amorphous In-Zn-O with In:Zn = 1:1, O atom (bonded to 3 In and 1 Zn; 3.93 Å from the defect) at interstitial H (charge -1; as H on metal; nearest metals In at 1.8 Å, In at 1.9 Å, Zn at 2.9 Å, Zn at 3.0 Å and Zn at 3.2 Å)
functional: r²SCAN
remark: such values missed their lab check; a learned potential made the glass; usually not the lowest form at this charge
¹⁷O quadrupole coupling C_Q (eQV_zz/h): 1.35 MHz
quadrupole asymmetry parameter η: 0.25

bare Ta(110) surface, ordered monolayer of the thiol C12H23F3S (R-SH → RS* + ½ H2, R = 12,12,12-trifluorododecyl), 3.72 molecules per nm², 2 per cell
functional: optB88-vdW on rev-vdW-DF2 geometries
remark: not checked against measurements
monolayer formation energy per molecule from the uncoated substrate and the vapor (negative values favorable): -4.14 eV

C on O's site with added H near the interface of amorphous Al2O3 on amorphous InGa3Zn2O8, 5.9 Å into the amorphous InGa3Zn2O8 from interface 1
functional: r²SCAN
remark: one site in one model; one charge is only metastable; the glass itself may hold the carrier; includes a wider rearrangement of the stack; the same calculation in HSE06 missed its lab check
+3/+2 CTL referenced to the VBM of amorphous InGa3Zn2O8: 2.25 eV

a-SiOₓ (x = 1.75, Si40O70 model), one HF molecule, at one cell's lowest site, centred 2.74 Å from the nearest atom of the undisturbed glass, closest contact H to O 1.77 Å
functional: rev-vdW-DF2 on r²SCAN+rVV10 geometries
remark: not checked against measurements; the glass is a bond-switching model
energy of solution from the gas phase (negative if energetically favourable): -0.40 eV